When the [Ga(C2H8N2)2(H2O)2]³⁺ complex in water (octahedral, singlet, ligand bound by 4 amine N; ligand, in any protonation state: ethylenediamine) is calculated with ωB97M-V/SMD//B3LYP-D4 with no outer waters, the lowest Wiberg bond order from Ga to the ligand's amine N is 0.44, the highest Wiberg bond order from Ga to the ligand's amine N is 0.46, the WBI_min(Ga–OH2) is 0.35 and the maximum Ga–OH₂ Wiberg bond index is 0.36.